Computed values

ZrPd3 [Pm-3m], on the lattice of YPd3
functional: rev-vdW-DF2
remark: doubtful: differences from other cells or methods may come from unequal k-meshes, smearings or other settings
incompressibility: 127 GPa